First-principles data

[r²SCAN+rVV10] a-Ta2O5, reaction Ta-O + HF → Ta-F + H-O of one molecule with one Ta-O bond, initial state with the molecule next to one 2.01 Å bond chosen for a low-lying saddle point, target Ta bound to 5 O, departing O bound to 3 Ta at 100° and 141° from the bond (remark: a learned potential made the glass): Ta–O distance (attacked atom to leaving atom) = 2.00 angstrom, distance between the attacked Ta and the F of the molecule = 2.38 angstrom, distance between the attacking molecule's fluorine and the transferring hydrogen = 1.01 angstrom, r(leaving O···transferred H) = 3.39 angstrom